First-principles data

DFT-HSE06 gives Pb(Si) in quartz (SiO₂) in P3₂21 (spin magnetic moments of 0 and 1 μB in charge states 0 and -1, respectively) a (0/-) thermodynamic transition level above the valence band edge of 4.74 eV and a (0/-) thermodynamic transition level below the conduction band edge of 3.09 eV. ωB97X-D3(BJ) gives gaseous ReO2Cl3⁺ (doublet, cation of: trichlorodioxorhenium) a zero-point vibrational energy (ZPVE) of 0.306 eV, a lowest harmonic vibrational frequency of 42 1/cm and a max. harmonic vib. freq. of 1144 1/cm.